When CrRu₂In in R-3m, No. 166 is calculated with HSE06 (remark: not the ground state), the calculated band gap is 0.00 eV.
When PbCd₂Te₃ in Cc, No. 9 is calculated with GGA-PBEsol, the density is 6.128 g/cm³, the mean distance to the nearest neighbour is 2.842 Å and the mean distance from the Pb site to its 4 nearest neighbours is 3.108 Å.